{"formula": "β-Ga2O3/β-Al0.75In0.25GaO3 on β-Al0.75Ga1.25O3(001)", "xc": "a dielectric-dependent hybrid with spin–orbit coupling", "conduction band discontinuity ΔE_c (positive if higher in β-Al0.75In0.25GaO3) [eV]": 0.410, "theoretical band gap E_g of β-Ga2O3 [eV]": 5.210, "theoretical band gap E_g of β-Al0.75In0.25GaO3 [eV]": 5.610}